Formula, Symmetry, Case, Method, Result
RaI4, P-1, "S substituting for I (site 2 of 4), 1 in 24", r²SCAN, a-axis length 6.031 Å; lattice parameter b 8.802 Å; lattice constant c 9.320 Å; ⟨d_NN⟩ at the dopant site 2.392 Å; ΔV/V (per-atom volumes) -0.561 %
ScZrRuCo, P4mm, -, GGA-PBEsol, a-axis length 3.178 Å; lattice constant c 6.257 Å; ρ 7.785 g/cm3; mean nearest-neighbour distance 2.722 Å; minimum atomic pair distance r_min 2.697 Å